We ran r2SCAN on r2SCAN+rVV10 geometries on a surface Al atom (bonded to 3 N, and to N of the adsorbate; level with the adsorbate-free surface's top heavy atom; one of 2 alike) beside the adsorbed product of the step N2H4 → NHNH2* + H* (N2H4 dissociates at a bond to H) on bare, unpassivated (10$\bar{1}$0) AlN (surface coverage 1.08 nm⁻²) (remark: the product may have lower forms) and found that its initial-state Bader charge of Al (no core hole) is 2.40 e, its QTAIM charge of Al in the presence of the core hole, including the hole's charge is 2.67 e and its spread of the Al 2p3/2 initial-state shifts across like atoms (highest minus lowest) is 0.18 eV.